First-principles data

1. actinium cobalt silicide (AcCo2Si2) in P4/nmm, No. 129: r2SCAN meta-GGA bulk modulus K 91 GPa
2. lanthanum iridium oxide (La2Ir2O7) in Imma, No. 74: r2SCAN meta-GGA cell volume per atom 13.0 Å³/atom